First-principles data

Al5InAs5P (space group Cm) / DFT (PBE) / volumetric mass density 3.793 g/cm^3 / avg. NN distance rNN 2.454 Å / length of lattice vector a 7.052 Å / b 12.21 Å / length of lattice vector c 7.063 Å / β angle of the conventional unit cell 109.4 degrees
Ti₂PbSrO₆ (space group Fm-3m) / DFT (PBE) / volumetric mass density 6.528 g/cm^3 / avg. NN distance rNN 2.142 Å / length of lattice vector a 7.911 Å / mean separation ⟨d⟩ between strontium and its 12 closest neighbors 2.797 Å / mean separation ⟨d⟩ between lead and its 12 closest neighbors 2.797 Å
Pd₄Se₃S₅ (space group R3) / DFT (PBE) / volumetric mass density 6.084 g/cm^3 / avg. NN distance rNN 2.299 Å / length of lattice vector a 8.618 Å / length of lattice vector c 10.48 Å / mean separation ⟨d⟩ between selenium and its 4 closest neighbors 2.513 Å / mean separation ⟨d⟩ between sulfur and its 4 closest neighbors 2.452 Å
W₃MoTaY (space group R3m) / DFT (PBEsol) / volumetric mass density 14.04 g/cm^3 / avg. NN distance rNN 2.824 Å / length of lattice vector a 5.365 Å / length of lattice vector c 13.06 Å / mean separation ⟨d⟩ between tungsten and its 6 closest neighbors 2.679 Å / mean separation ⟨d⟩ between molybdenum and its 6 closest neighbors 2.671 Å
Ga₂AlIn₃As₃Sb₃ (space group P31m) / DFT (PBEsol) / volumetric mass density 5.341 g/cm^3 / avg. NN distance rNN 2.609 Å / length of lattice vector a 7.436 Å / length of lattice vector c 7.146 Å / mean separation ⟨d⟩ between gallium and its 4 closest neighbors 2.594 Å / mean separation ⟨d⟩ between aluminum and its 4 closest neighbors 2.595 Å
PtSn₂Se₆ (space group R-3) / PBE+D3(BJ) / volumetric mass density 7.048 g/cm^3 / avg. NN distance rNN 2.571 Å / length of lattice vector a 6.602 Å / length of lattice vector c 16.97 Å / mean separation ⟨d⟩ between platinum and its 6 closest neighbors 2.526 Å / mean separation ⟨d⟩ between tin and its 6 closest neighbors 2.730 Å
InAl₃PAs₃ (space group Amm2) / DFT (PBEsol) / volumetric mass density 3.992 g/cm^3 / avg. NN distance rNN 2.434 Å / length of lattice vector a 4.057 Å / b 8.089 Å / length of lattice vector c 11.45 Å / mean separation ⟨d⟩ between indium and its 4 closest neighbors 2.564 Å
SnO₂ (space group P3₂21) / DFT (PBEsol) / volumetric mass density 5.071 g/cm^3 / avg. NN distance rNN 1.957 Å / length of lattice vector a 5.227 Å / length of lattice vector c 6.256 Å / mean separation ⟨d⟩ between tin and its 4 closest neighbors 1.963 Å [lab value: SnO2 (cassiterite, P42/mnm): density = 6.99 g/cm³ (pure material)]
Al₂NiCu (space group P4/mmm) / DFT (PBE) / volumetric mass density 5.777 g/cm^3 / avg. NN distance rNN 2.543 Å / mean separation ⟨d⟩ between nickel and its 8 closest neighbors 2.543 Å / mean separation ⟨d⟩ between copper and its 8 closest neighbors 2.543 Å
Ti₃ZrHf₂H₆ (space group Pm) / DFT (PBE) / volumetric mass density 7.254 g/cm^3 / avg. NN distance rNN 1.918 Å / length of lattice vector a 5.665 Å / b 3.123 Å / length of lattice vector c 7.761 Å / β angle of the conventional unit cell 94.59 degrees
TiZn₄SiO₈ (space group F-43m) / DFT (PBEsol) / volumetric mass density 5.424 g/cm^3 / avg. NN distance rNN 1.839 Å / length of lattice vector a 8.292 Å / mean separation ⟨d⟩ between zinc and its 6 closest neighbors 2.099 Å
Mg₄S₃Te (space group Amm2) / DFT (PBE) / volumetric mass density 2.603 g/cm^3 / avg. NN distance rNN 2.509 Å / length of lattice vector a 4.170 Å / b 8.361 Å / length of lattice vector c 11.75 Å / mean separation ⟨d⟩ between magnesium and its 4 closest neighbors 2.557 Å
geikielite (TiMgO₃) / DFT-LDA / volumetric mass density 4.029 g/cm^3 / avg. NN distance rNN 1.889 Å / length of lattice vector a 5.006 Å / length of lattice vector c 13.69 Å / mean separation ⟨d⟩ between titanium and its 6 closest neighbors 1.963 Å [lab value: density = 4 g/cm³ (hexagonal, approximate), a = 5.054, c = 13.905 Å (geikielite, powder, 298 K, after cooling from 890 C, X-ray diffraction)]
K2Na3CuSb2 (space group R3m) / DFT (PBEsol) / volumetric mass density 3.226 g/cm^3 / avg. NN distance rNN 2.979 Å / length of lattice vector a 5.465 Å / length of lattice vector c 27.12 Å / mean separation ⟨d⟩ between potassium and its 7 closest neighbors 3.479 Å / mean separation ⟨d⟩ between sodium and its 7 closest neighbors 3.385 Å
Pb₅Sn₂GeTe₂Se₆ (space group Cm) / rVV10 / volumetric mass density 6.995 g/cm^3 / avg. NN distance rNN 2.846 Å / length of lattice vector a 9.183 Å / b 8.822 Å / length of lattice vector c 12.99 Å / β angle of the conventional unit cell 110.6 degrees
Ba2SrSc2S6 (space group I4mm) / DFT (PBEsol) / volumetric mass density 3.687 g/cm^3 / avg. NN distance rNN 2.599 Å / length of lattice vector a 4.882 Å / length of lattice vector c 24.36 Å / mean separation ⟨d⟩ between barium and its 8 closest neighbors 3.273 Å / mean separation ⟨d⟩ between strontium and its 8 closest neighbors 3.323 Å
HgPdRb₂I₆ (space group I4/mmm) / DFT (PBE) / volumetric mass density 4.724 g/cm^3 / avg. NN distance rNN 2.994 Å / length of lattice vector a 8.584 Å / length of lattice vector c 11.82 Å / mean separation ⟨d⟩ between rubidium and its 12 closest neighbors 4.268 Å
TaCu₃Se₂S₂ (space group Cmm2) / DFT (r2SCAN) / volumetric mass density 5.678 g/cm^3 / avg. NN distance rNN 2.351 Å / length of lattice vector a 7.770 Å / b 8.016 Å / length of lattice vector c 5.574 Å / mean separation ⟨d⟩ between selenium and its 4 closest neighbors 2.464 Å
In4As3P (space group P-43m) / DFT (PBE) / volumetric mass density 5.148 g/cm^3 / avg. NN distance rNN 2.633 Å / length of lattice vector a 6.133 Å / mean separation ⟨d⟩ between phosphorus and its 4 closest neighbors 2.610 Å / mean separation ⟨d⟩ between arsenic and its 4 closest neighbors 2.671 Å
CuAu-ordered Ga₂SbAs (space group P-4m2) / DFT (PBE) / volumetric mass density 5.204 g/cm^3 / avg. NN distance rNN 2.564 Å / mean separation ⟨d⟩ between antimony and its 4 closest neighbors 2.652 Å / mean separation ⟨d⟩ between arsenic and its 4 closest neighbors 2.535 Å
Sn₃ZrO₈ (space group I-42m) / DFT (r2SCAN) / volumetric mass density 6.959 g/cm^3 / avg. NN distance rNN 2.013 Å / length of lattice vector a 5.048 Å / length of lattice vector c 10.77 Å / mean separation ⟨d⟩ between zirconium and its 4 closest neighbors 2.094 Å / mean separation ⟨d⟩ between tin and its 4 closest neighbors 2.013 Å
Sr3InN3 (space group P63/m) / DFT (PBEsol) / volumetric mass density 4.981 g/cm^3 / avg. NN distance rNN 2.318 Å / length of lattice vector a 7.734 Å / length of lattice vector c 5.402 Å / mean separation ⟨d⟩ between indium and its 3 closest neighbors 2.113 Å
PtPdCo₆Si₈ (space group R3) / DFT (PBEsol) / volumetric mass density 7.996 g/cm^3 / avg. NN distance rNN 2.336 Å / length of lattice vector a 6.338 Å / length of lattice vector c 15.76 Å / mean separation ⟨d⟩ between platinum and its 13 closest neighbors 2.611 Å / mean separation ⟨d⟩ between palladium and its 13 closest neighbors 2.597 Å
Li₄Ge₄TaNb₃O₂₀ (space group Pm) / DFT (PBE) / volumetric mass density 4.511 g/cm^3 / avg. NN distance rNN 1.813 Å / length of lattice vector a 7.621 Å / b 6.776 Å / length of lattice vector c 7.827 Å / β angle of the conventional unit cell 90.01 degrees
Pb₆C₄SnGe (space group C2) / DFT (PBE) / volumetric mass density 8.521 g/cm^3 / avg. NN distance rNN 2.433 Å / length of lattice vector a 5.886 Å / b 16.94 Å / length of lattice vector c 5.795 Å / β angle of the conventional unit cell 90.19 degrees
Na₉SbP₂ (space group Immm) / DFT (PBEsol) / volumetric mass density 2.414 g/cm^3 / avg. NN distance rNN 3.011 Å / length of lattice vector a 5.034 Å / b 7.081 Å / length of lattice vector c 15.07 Å / mean separation ⟨d⟩ between phosphorus and its 8 closest neighbors 3.015 Å
SnTiSr₂O₆ (space group P4/mmm) / DFT (r2SCAN) / volumetric mass density 5.714 g/cm^3 / avg. NN distance rNN 2.138 Å / length of lattice vector a 5.638 Å / length of lattice vector c 4.002 Å / mean separation ⟨d⟩ between strontium and its 12 closest neighbors 2.823 Å
Pd₄Se₅S₃ (space group R3) / DFT (r2SCAN) / volumetric mass density 6.619 g/cm^3 / avg. NN distance rNN 2.352 Å / length of lattice vector a 8.658 Å / length of lattice vector c 10.63 Å / mean separation ⟨d⟩ between selenium and its 4 closest neighbors 2.522 Å / mean separation ⟨d⟩ between sulfur and its 4 closest neighbors 2.466 Å
SiGeC₂ (space group P-4m2) / DFT (PBE) / volumetric mass density 4.574 g/cm^3 / avg. NN distance rNN 1.927 Å / mean separation ⟨d⟩ between silicon and its 4 closest neighbors 1.908 Å / mean separation ⟨d⟩ between germanium and its 4 closest neighbors 1.982 Å
CdMg₂Cu₃P₄ (space group P-42m) / DFT (PBEsol) / volumetric mass density 4.448 g/cm^3 / avg. NN distance rNN 2.402 Å / length of lattice vector a 5.571 Å / length of lattice vector c 5.721 Å / mean separation ⟨d⟩ between cadmium and its 8 closest neighbors 2.703 Å / mean separation ⟨d⟩ between magnesium and its 8 closest neighbors 2.707 Å
ScBN₂ (space group Pmc2₁) / DFT (PBEsol) / volumetric mass density 3.666 g/cm^3 / avg. NN distance rNN 1.707 Å / length of lattice vector a 3.000 Å / b 5.608 Å / length of lattice vector c 4.511 Å / mean separation ⟨d⟩ between scandium and its 4 closest neighbors 2.095 Å
PbTaScGe₃ (space group C2) / DFT (PBE) / volumetric mass density 9.369 g/cm^3 / avg. NN distance rNN 2.782 Å / length of lattice vector a 5.400 Å / b 9.147 Å / length of lattice vector c 5.354 Å / β angle of the conventional unit cell 119.2 degrees